DFT results

| Compound | Symmetry | Case | Functional | Result |
|---|---|---|---|---|
| NbV2MoS6 | R3, #146 | +1.5% biaxial strain in the (0001) plane | PBE | density of states within about 0.2 eV of the Fermi level 0.614 states/eV per atom; spin polarisation near the Fermi level 18.64 %; largest spin moment on one atom 0.935 μB |
| InGaNAs | R3m, #160 | +2.25% shear strain between [0001] and [1-100] | PBEsol | density of states within about 0.2 eV of the Fermi level 0.328 states/eV per atom; energy relative to the unstrained cell 0.491 meV/atom; shear stress 0.381 GPa |
| BiTaSe4 | P-6m2, #187 | +1.5% biaxial strain in the (0001) plane, other dimensions held | PBE+D3(BJ) | density of states within about 0.2 eV of the Fermi level 0.761 states/eV per atom; energy relative to the unstrained cell 4.217 meV/atom; mean in-plane stress, positive in tension 1.950 GPa |
| Hf2ZrMoN4 | P4mm, #99 | - | PBE | density of states within about 0.2 eV of the Fermi level 0.477 states/eV per atom |